According to DFT (r2SCAN), Mn2FeRh4Sn (Pmmn) has a magnetic moment of 1.75 μ_B/atom. According to DFT (r2SCAN), In2Rh (Fddd) has a magnetic moment of 0.00 μ_B/atom.